- Ni3Al (space group Pm-3m), F trapped at a vacancy of Ni, F next to 1 Al and 2 Ni, including the vacancy's formation, F taken from HF with release of H2, removed Ni referred to the pure element: r²SCAN+rVV10 on rescaled r²SCAN geometries (remark: not checked against measurements; run without spin, though r2SCAN would give the crystal moments) solution energy (without zero-point energy) 2.82 eV, solution energy (with zero-point energy from r2SCAN) 2.75 eV
- 4H-SiC (P63mc) with a substitutional P concentration of 1.0×10²¹/cm³ (2.08% of C lattice sites), charge-neutral periodic doping, hexagonal site bonded to 4 silicon atoms, cell fixed to the undoped r2SCAN lattice, dopant site symmetry 3m, no spin-orbit interaction: LAK on r²SCAN geometries (remark: the same calculation in HSE06 missed its lab check; another form is close in energy, and other methods may prefer it) optical effective mass along c (undoped host with as many electrons in rigid bands) 0.625 m_e, optical effective mass perpendicular to c (undoped host with as many electrons in rigid bands) 0.387 m_e
- Ti in place of Zr at the 180° domain wall on (010) in polar orthorhombic (Pca21) ZrO2, with the tetragonal pattern kept and the polar layers in register, charge 0, defect at (0, 0, 0) of the non-polar parent's cell, one defect per 54 Å² of wall: r²SCAN+rVV10 (remark: not checked against measurements) binding energy to the wall (positive if they attract) 0.165 eV, size of its energy difference between the two domains 0.000 eV
- c-elemental silicon, Nb in an interstitial position, charge 0, spin 1/2, about C3v symmetry, nucleus: Si with 4 Si at 2.35 to 2.48 Å and 1 Nb at 2.74 Å, 2.74 Å from the atom with the most spin, mean of 3 alike: PBEsol on HSE06 geometries (remark: sensitive to the k-mesh; the isotropic part lacks core polarization) isotropic ²⁹Si hyperfine coupling a -4.96 MHz, axial ²⁹Si hyperfine coupling b (A∥ = a + 2b) -7.11 MHz
- a-InGaZnO (In:Ga:Zn = 2:1:2), O atom (bonded to 2 In, 1 Ga and 1 Zn; 3.16 Å from the defect) at an O vacancy (charge 0; the missing O was bonded to 1 In and 3 Zn; nearest metals Zn at 1.5 Å, Zn at 1.6 Å, In at 2.0 Å, Zn at 3.1 Å and Ga at 3.6 Å): HSE06 on r²SCAN geometries (remark: such values missed their lab check; a learned potential made the glass) quadrupole coupling C_Q of ¹⁷O -1.98 MHz
- an isolated pair of neutral Kr and Hf atoms, lowest electronic state found: scalar-relativistic r²SCAN energy of the next electron configuration found above the lowest (1.1 Å apart) 0.38 eV, energy of the next electron configuration found above the lowest (1.2 Å apart) 0.51 eV, energy of the next electron configuration found above the lowest (1.3 Å apart) 0.67 eV, energy of the next electron configuration found above the lowest (1.4 Å apart) 0.65 eV, energy of the next electron configuration found above the lowest (1.5 Å apart) 0.45 eV, energy of the next electron configuration found above the lowest (1.6 Å apart) 0.22 eV
- InGaZnO4 in a low-density amorphous state at 4.75 g/cm³, O atom (neighbours Ga at 1.81 Å (which has 4 O), Zn at 1.92 Å (4 O), In at 2.12 Å (5 O); 3.58 Å from the defect) at an O vacancy holding one H (charge -1; as H on metal; the missing O was bonded to 2 In and 1 Ga; nearest metals Ga at 1.8 Å, In at 2.2 Å, Zn at 2.7 Å, Ga at 3.0 Å and In at 3.2 Å): r²SCAN ΔSCF (remark: not checked against measurements; a learned potential made the glass; it may ionize in a larger cell; metals trap two of the electrons, and in HSE06 such forms are almost never as stable as charge +1; without the cell's charged background, about 0.2 eV higher per unit of positive charge) core-level O 1s binding-energy shift (relative to its element's mean in the defect-free film) -0.32 eV
- Cu (copper) (space group Fm-3m, cubic), substitutional Br impurity: PBEsol + defect scattering theory residual resistivity in the dilute limit 9.49 μΩ cm per at.%
- elementary step HCN* → CN* + H* at the Co/Si-terminated (100) surface of CoSi: harmonic transition-state theory on rev-vdW-DF2 (remark: this method missed its lab check on barriers) log10 of the forward rate constant in s⁻¹ (200 °C) 7.6, log10 of the forward rate constant in s⁻¹ (300 °C) 8.6, log10 of the forward rate constant in s⁻¹ (400 °C) 9.3, log10 of the backward rate constant in s⁻¹ (300 °C, per site at unit coverages) 8.8, log10 of the reaction probability per collision from the gas (300 °C) 0.0
- half-monolayer (2×1) phase of O in triply coordinated sites on Mo(110), Cl atom (bonded to 3 Mo of the surface) of reacted SiH2Cl2 (split into ClH2Si (on O) and Cl (on Mo)), coverage = 0.89/nm2: r²SCAN+rVV10 (remark: other products may be lower) shortest bond length Cl-Mo (to the surface) 2.48 Å, longest bond length Cl-Mo (to the surface) 2.68 Å, height above the adsorbate-free surface's top heavy atom 0.9 Å
- aqueous cleavage of the Zn-O bond of Zn(OH)(H2O)2-OZn(OH)(H2O)2 (a cluster model of an oxide of In, Ga, Zn or Sn, such as IGZO or ITO) by HF2⁻ with NH4⁺, extra explicit H2O: 3, etchant: 1 mol/L, preassociated, pathway: metal binds incoming ligand first: ωB97M-V/SMD//B3LYP-D4 (remark: this method missed its lab check; includes the metal's uptake of water; the metal may hold too few waters; forms with a further bridge, which can be much lower, were left out) Gibbs energy of the reactant complex relative to the separated reactants (25 °C) -30.3 kJ/mol, Gibbs energy of the first transition state relative to the separated reactants (Zn-F forms, 25 °C) -17.0 kJ/mol, Gibbs energy of the intermediate relative to the separated reactants (with the bond whole and a new group other than water on the metal, 25 °C) -40.9 kJ/mol, Gibbs energy of the second transition state relative to the separated reactants (Zn-O breaks, 25 °C) -4.3 kJ/mol, Gibbs energy of the product complex relative to the separated reactants (25 °C) -19.6 kJ/mol
- NH2 adlayer on the Si-terminated MoSi2(112) surface (tetragonal phase), A = 1.24 nm²: rev-vdW-DF2 work function (0.8 per nm²) 4.27 eV, mean Bader charge per adsorbate (0.8 per nm²) -0.74 e
- fluorinated rutile-phase TiO2(110) in a rearranged configuration with bridging and terminal fluorine, at an adsorbed HF loading of 7.0/nm², cell area 1.15 nm²: RPBE//r²SCAN+rVV10 (remark: a rebuilt layer, which a real surface needn't reach; sensitive to the slab's thickness) shift of the vacuum level from the unmodified surface (against the potential deep in the slab) -0.36 eV
- bond scission step c-[C(CCO)CCHCHCH]* → c-[C(C)CCHCHCH]* + CO* on Rh(211): harmonic transition-state theory on rev-vdW-DF2 (remark: this method missed its lab check on barriers) log10 of the forward rate constant in s⁻¹ (200 °C) 9.3, log10 of the forward rate constant in s⁻¹ (300 °C) 10.0, log10 of the forward rate constant in s⁻¹ (400 °C) 10.5, log10 of the backward rate constant in s⁻¹ (300 °C, per site at unit coverages) 3.4
- gas-phase ligand exchange between NbBr5 and Al(CH3)3 to form Nb(CH3)Br4 and Al(CH3)2Br: r²SCAN-D4//ωB97X-D3(BJ) (remark: not checked against measurements; one step's saddle wasn't found in DFT) transition-state enthalpy at 298 K (relative to the separated reactants, singlet path, step 2 of 2) -44.1 kJ/mol
- Ga2O3 in the amorphous state, O atom (bonded to 3 Ga; 3.02 Å from the defect) at interstitial H (charge -1; as H on metal; nearest metals Ga at 1.6 Å, Ga at 2.1 Å, Ga at 2.8 Å, Ga at 2.8 Å and Ga at 3.5 Å): DFT-r2SCAN (remark: not checked against measurements; a learned potential made the glass; usually not the lowest form at this charge; without the cell's charged background, about 0.2 eV higher per unit of positive charge; with the core hole its sign may differ) initial-state O 1s binding-energy shift (relative to its element's mean in the defect-free film) 0.23 eV, initial-state O 1s binding-energy shift (relative to the same atom without the defect) 0.15 eV
- cation-codoped polar orthorhombic Hf0.5Zr0.5O2 containing La (12.5% of cation sites) and Nb (12.5% of cation sites), zero external stress, one Hf12Zr12La4Nb4O64 SQS supercell, one domain, index 1 for the long axis and 3 for the polar axis, pointing along P relative to fluorite: r²SCAN+rVV10 (remark: linear only in small strains) clamped-ion piezoelectric constant e33 0.63 C/m², internal-strain part of the piezoelectric constant e33 -4.41 C/m², clamped-ion elastic constant C33 415 GPa
- NiH (nickel monohydride) (space group Fm-3m, cubic), crystal structure from r2SCAN: DFT-r2SCAN ballistic conductance per area (across the (001) plane) 1.10 ×10¹⁵ S/m², ballistic conductance per area (across the (110) plane) 1.08 ×10¹⁵ S/m², ballistic conductance per area (across the (111) plane) 1.03 ×10¹⁵ S/m²
- Ge(100) 2×1 with each dimer SH-capped on one atom and H-capped on the other, the SH-capped atoms all on the same side of the row, etch step (*Ge)2(*GeH)Ge(SH) + HF(g) + HF(g) → (*Ge)2(*GeH)GeF + HF(g) + H2S(g) (HF replacing SH, with a second HF as the proton's relay), at a site where one Ge atom starts bonded to S at 2.26, Ge at 2.45, Ge at 2.46, Ge at 2.50 Å, 1.28 nm² cell: transition-state theory on r²SCAN+rVV10 (remark: this method missed its lab check on barriers; the products lie above the transition state) log10 of the rate constant of crossing the barrier in s⁻¹ (from the adsorbed state, 25 °C) -0.7, log10 of the rate constant of crossing the barrier in s⁻¹ (from the adsorbed state, 250 °C) 4.7, log10 of the rate constant of crossing the barrier in s⁻¹ (from the adsorbed state, 600 °C) 7.6
- MoO2Cl2 adspecies on the Si termination of Mo3Si(110): detailed balance with unit sticking on RPBE//rev-vdW-DF2 (remark: the same calculation in rev-vdW-DF2 missed its lab check on binding energies) log10 of the desorption rate constant in s⁻¹ (200 °C) 8.9, log10 of the desorption rate constant in s⁻¹ (300 °C) 10.6, log10 of the desorption rate constant in s⁻¹ (400 °C) 11.7
- formation of TaF4 and SiH3F from TaF5 and SiH3 via gas-phase abstraction: transition-state theory with Eckart tunneling on ωB97M-V//ωB97X-D3(BJ) (remark: not checked against measurements; strong spin-orbit coupling is left out) log10 of the reaction probability per collision (100 °C, high-pressure limit) -5.6, log10 of the reaction probability per collision (200 °C, high-pressure limit) -5.3, log10 of the reaction probability per collision (300 °C, high-pressure limit) -5.1, log10 of the reaction probability per collision (400 °C, high-pressure limit) -4.9
- Ti2Ag (space group I4/mmm), r2SCAN structure: DFT-PBEsol product ρλ of resistivity and mean free path (constant mean free path, along a) 16.8 ×10⁻¹⁶ Ω m², product ρλ of resistivity and mean free path (constant mean free path, along c) 10.2 ×10⁻¹⁶ Ω m², product ρλ of resistivity and mean free path (constant mean free path, from the conductivity's mean over directions) 13.8 ×10⁻¹⁶ Ω m²
- S substituting for Si at the metastable form of the coincidence interface of tetragonal MoSi2(110) with O-terminated α-quartz SiO2(0001), most open Si site substituted (one solute per 1.59 nm²), 9:7 commensurate cells, misorientation 19°, SiO2 strains 4.4% and 4%: DFT-r2SCAN (remark: not checked against measurements; an idealized interface, with no sites tried inside the SiO2; the partner has distorted; the clean interface may be only metastable; the host has moments that may be an artifact) segregation energy from a substitutional site in bulk MoSi2 (negative if bound) -2.64 eV
- fcc aluminium, substitutional Nb impurity: DFT-PBEsol (remark: this method missed its lab check) relaxation volume 0.3 Å³, slope of the formation energy with tensile biaxial strain in the (111) plane -2 meV/%, slope of the formation energy with tensile strain under uniaxial stress along [100] 0 meV/%
- a-InGaZnO (In:Ga:Zn = 1:3:2), O atom (bonded to 2 Ga and 1 Zn; 2.87 Å from the defect) at an O vacancy (charge 0; the missing O was bonded to 1 Ga and 3 Zn; nearest metals Zn at 1.4 Å, Ga at 1.6 Å, Zn at 2.0 Å, Zn at 2.0 Å and Ga at 3.1 Å): LAK on r²SCAN geometries (remark: such values missed their lab check; a learned potential made the glass) quadrupole coupling C_Q of ¹⁷O 3.26 MHz
- zinc-blende gallium monophosphide, O substituting for P, charge 0, spin 1/2, about C3v symmetry, nucleus: O with 3 Ga at 2.00 Å, part of the defect, 2.9 Å from the atom with the most spin: DFT-HSE06 principal ¹⁷O hyperfine value (smallest in size) -177 MHz, principal ¹⁷O hyperfine value (middle in size) -177 MHz, principal ¹⁷O hyperfine value (largest in size) -197 MHz, core-polarization part of the isotropic ¹⁷O hyperfine coupling 1.34 MHz
- amorphous oxide of Ga and Zn in the atomic ratio 1:1, O atom (bonded to 3 Ga; 2.94 Å from the defect) at an O vacancy (charge 0; the missing O was bonded to 3 Ga; nearest metals Ga at 1.5 Å, Ga at 1.7 Å, Ga at 2.7 Å, Zn at 3.1 Å and Zn at 3.2 Å): DFT-r2SCAN (remark: such values missed their lab check; a learned potential made the glass) quadrupole coupling C_Q of ¹⁷O 3.61 MHz, field-gradient asymmetry η 0.43
- gaseous TiF2(OH), name: difluoro(hydroxo)titanium: ωB97X-D3(BJ) zero-point energy 0.445 eV, lowest harmonic wavenumber 107 cm-1, highest harmonic wavenumber 4002 cm-1
- the gas-phase ion-pair formation e⁻ + Hf(MeCp)(NMe2)2 → Hf(MeCp)(NMe2)⁺ (rearranged) + NMe2⁻ + e⁻: r²SCAN-D4//ωB97X-D3(BJ) (remark: not checked against measurements) thermochemical threshold energy at 0 K 8.75 eV
- gaseous SnMeBr3⁺, doublet, cation of: tribromo(methyl)tin: ωB97X-D3(BJ) Hirshfeld charge on the Sn atom 0.60 e, Hirshfeld charge on the methyl ligand 0.11 e, least positive Hirshfeld charge on one Br atom 0.01 e, most positive Hirshfeld charge on one Br atom 0.14 e, Hirshfeld spin population on the Sn atom 0.01, Hirshfeld spin population on the methyl ligand 0.00
- H2S/zb-ZnS(110) (one molecule per top-layer Zn, 1/3 dissociated into SH and H), band of the scissor of SH2 bonded to Zn (4 modes per cell), simulation cell of 1.2 nm²: r²SCAN+rVV10 harmonic wavenumber of the band's lowest mode 1158 cm-1, harmonic wavenumber of the band's highest mode 1180 cm-1
- GeH(NH2)2 + NH2 dissociation channel of the isolated GeH(NH2)3 molecule: PBE0-D3(BJ)//ωB97X-D3(BJ) (remark: not checked against measurements) bond dissociation energy at 0 K 3.56 eV